DFT results

Q: What does PBEsol give for SbGaN2 (space group P3m1)?
A: The density is 5.756 g cm⁻³, the mean nearest-neighbor separation is 2.018 Å, the cell parameter a is 3.234 Å, the length of lattice vector c is 6.993 Å and the average Sb-site bond length (4 nearest neighbors) is 2.422 Å.

Q: What does r2SCANh give for Sc₃YAlN₅ (space group R3m)?
A: The computed minimum vertical band gap is 2.172 eV.